* La3Ru in Pnma, Fe_Ru, 1 in 8: AM05 (remark: doubtful: it includes the strain energy of another functional's geometry) substitution energy E_sub 1.09 eV
* Bi2OS2 in C2/m, 2D sheet, 2 layers: rVV10 directional harmonic mean hole mass ⟨1/mh*⟩⁻¹ 1.112 mₑ
* FeIr2Pd in R3m, (11-20) surface, 6.7 Å film: DFT-PBEsol density of states N(E) averaged over approximately EF ± 0.2 eV 1.208 states/eV per atom, spin polarisation near the Fermi level 12.51 %, maximum site-projected spin moment 2.891 Bohr magnetons
* Mg2CdO3 in Cc, H_i^{0}, 36-atom cell, from the pure elements: DFT-PBEsol E_form 0.66 eV
* Pt3Zn2 in R-3m, (10-11) surface, 7.3 Å film: DFT (r2SCAN) work function 4.91 eV
* Zr2TiVN4 in R3m: SG4 density of states N(E) averaged over approximately EF ± 0.4 eV 0.497 states/eV per atom
* Co4MnAlGa2 in P4/mmm: DFT (r2SCAN) density of states N(E) averaged over approximately EF ± 0.4 eV 0.633 states/eV per atom, spin polarisation near the Fermi level 18.37 %, maximum site-projected spin moment 3.313 Bohr magnetons, E_mix (ref. Co2MnGa and Co2AlGa, both Fm-3m) 8.765 meV/atom
* Zr6NbRh5 in Immm: DFT (r2SCAN) a 4.636 Å, b lattice parameter 6.685 Å, c-axis lattice parameter 13.87 Å, density 8.922 g/cm3, mean nearest-neighbour (NN) spacing 2.834 Å, smallest interatomic separation 2.821 Å
* Ru3Co in P63/mmc, (10-10) surface, 9.1 Å film: vdW-DF-C09 density of states N(E) averaged over approximately EF ± 0.2 eV 1.511 states/eV per atom, spin polarisation near the Fermi level -0.13 %, maximum site-projected spin moment 0.866 Bohr magnetons
* NaRhSe2 in R-3m, Co_Rh, 1 in 7: DFT (LDA) calculated largest gap near EF 0.388 eV, calculated energy gap between occupied and unoccupied states 0.388 eV
* La2Pd3IrSn4 in C222, In_Pd (4-fold site), 1 in 9: hybrid DFT (HSE06) density of states N(E) averaged over approximately EF ± 0.4 eV 0.437 states/eV per atom
* LaRhSn2 in Cmcm, (001) surface, 9.2 Å film: hybrid DFT (HSE06) work function 4.12 eV
* Sc3CuO in Cmcm: DFT-PBEsol density of states N(E) averaged over approximately EF ± 0.2 eV 0.874 states/eV per atom, Hill-averaged shear modulus GH 55.56 GPa, Hill Young's modulus EH 142.4 GPa, Poisson's ratio (Hill) 0.282, aggregate compressional wave velocity VP 6.329 km/s, transverse sound velocity vt of the polycrystalline aggregate 3.489 km/s
* ordered Hg0.5Zn0.5O in I-42d, (110) surface, 8.8 Å film: vdW-DF3-opt1 ionization energy 6.32 eV
* Cu2SiTe3 in Imm2, (100) surface, 4.2 Å film: r2SCAN+SOC calculated smallest direct gap 0.884 eV
* Ca2CoNi3As4 in C222, Mn substituting for Ni (4-fold site), 1 in 9: PBEsol+DMFT maximum long-time d-shell magnetic moment in the paramagnetic phase 3.389 Bohr magnetons, instantaneous d-shell moment (maximum over sites) 3.575 Bohr magnetons
* Mn3Cr8Si5 in Pm-3m: hybrid DFT (HSE06) magnetic moment 1.19 μ_B/atom
* Sc8C3NS3 in R-3m, Hf_Sc (6-fold site), 1 in 16: DFT-PBEsol density of states N(E) averaged over approximately EF ± 0.4 eV 0.362 states/eV per atom
* TaPt2S3Se3 in P3m1, Vac_Pt^{0} (site 2 of 2), 36-atom cell: r2SCAN+D3(BJ) density of states N(E) averaged over approximately EF ± 0.4 eV 0.270 states/eV per atom
* η-Fe5Si3, Li_Si, 1 in 12: DFT-PBEsol density of states N(E) averaged over approximately EF ± 0.4 eV 0.937 states/eV per atom, spin polarisation near the Fermi level -32.60 %, net magnetic moment of the simulation cell (spin only) 30.3 Bohr magnetons, maximum site-projected spin moment 2.273 Bohr magnetons
* PbCd4Te5 in I4/m: DFT-PBEsol atomic volume 28.2 Å³ per atom
* HfPtPdCu in I-4m2, neutral Cu-on-Pt antisite, 32-atom cell: DFT (r2SCAN) average outward displacement of the defect's nearest neighbors -0.025 Å, largest displacement of a host atom 0.052 Å
* PdAg5Sn2 in P3m1, (11-20) surface, 6.1 Å film: hybrid DFT (HSE06) work function 4.18 eV
* titanium orthosilicate in Cmmm, (010) surface, 9.4 Å film: DFT (r2SCAN) mean nearest-neighbour (NN) spacing 1.817 Å, geometric slab thickness excluding atomic radii 8.617 Å, smallest interatomic separation 1.707 Å
* In8Sn3 in C2/m: DFT (r2SCAN) atomic volume 26.6 Å³ per atom
* CdHg2Zn2S5 in R3m, (11-20) surface, 8.0 Å film: HSEsol+SOC calculated E_gap 2.24 eV
* scandium antimonide in P63/mmc: r2SCAN+SOC density of states N(E) averaged over approximately EF ± 0.2 eV 0.173 states/eV per atom
* vanadium monoxide in P4/nmm, (100) surface, 4.2 Å film: DFT (r2SCAN) work function 3.52 eV
* SnSi6C in Cm, (010) surface, 5.5 Å film: DFT-PBEsol ionization energy 4.94 eV
* AuSbS2 in P-1, Hf_Sb, 1 in 8: AM05 (remark: doubtful: it includes the strain energy of another functional's geometry) substitution energy E_sub -3.03 eV
* ZrTa2MoC3 in Cm: PBEsol+DMFT calculated E_gap 0.00 eV
* 2H-MoS2 in P63/mmc, La substituting for Mo, 1 in 8: rVV10 a 3.337 Å, c-axis lattice parameter 12.26 Å, mean dopant–neighbour distance over the 6 closest atoms 2.707 Å, per-atom volume change ΔV/V0 6.272 %